Simulation summary

We ran r2SCAN meta-GGA on Mn3OF5 [Cmmm] and found that its bulk modulus is 102 GPa.

We ran r2SCAN+D4 on C6H2F4 [P21/c] and found that its modulus of rigidity (G) is 4 GPa and its Young's modulus (Y) is 11 GPa.

When ordered In0.5Al0.5Sb [P-4m2, no. 115] is calculated with r2SCAN+rVV10, the calculated minimum vertical gap between the valence and conduction bands is 1.02 eV.

We ran r2SCAN meta-GGA on Sc2MoO6 [P42/mnm, no. 136] and found that its phononic thermal conductivity κph parallel to the crystallographic a axis at 300 K from the BTE at the r2SCAN level is 7.05 W m-1 K-1, its lattice thermal cond. κ_latt ∥ b (T = 300 K, r2SCAN, Boltzmann eq.) is 7.05 W m-1 K-1, its phonon thermal conductivity along the c axis at 300 K from r2SCAN Boltzmann transport calculations is 7.26 W m-1 K-1, its phonon mean-free-path at a normalised accumulated thermal conductivity of 0.5 at 300 K (Peierls–Boltzmann equation, r²SCAN) is 15.0 nm, its isotopically pure average lattice thermal conductivity at 300 K (r2SCAN, BTE) is 7.17 W m-1 K-1 and its Γ_4ph/Γ_total of heat-carrying phonons at 300 K (r2SCAN, BTE) is 12.0 %.

When ordered Sr0.5Ca0.5O [P4/mmm, no. 123] is calculated with r2SCAN0, the formation energy per atom is -3.0 eV per atom.

We ran r2SCAN meta-GGA on CaNiN [P42/mmc, no. 131] and found that its formation energy per atom is -0.8 eV per atom.

We ran Boltzmann equation in r2SCAN+rVV10 on AgMgAlTe3 [Cm] and found that its relative coherence contribution to the lattice thermal conductivity at 300 K (BTE, r2SCAN) is 2.84 %, its lattice thermal conductivity anisotropy ratio κ_max/κ_min at 300 K (BTE, r2SCAN) is 1.57, its smallest eigenvalue of the κL tensor at 300 K (r2SCAN-BTE) is 1.79 W m-1 K-1, its average relative linewidth ⟨Γ/ω⟩ at 300 K from the r2SCAN phonon Boltzmann equation is 2.40 % and its average lattice thermal conductivity at 300 K (r2SCAN+rVV10) is 2.2 W m-1 K-1.

When LuVO3 perovskite (double counting: following, kelvin: 600) is calculated with r2SCAN+DMFT at 600 K, the magnetic-ion contribution to the states at the poorer edge of the DMFT gap (0 if there is no gap or a wide band sets it) is 84 %.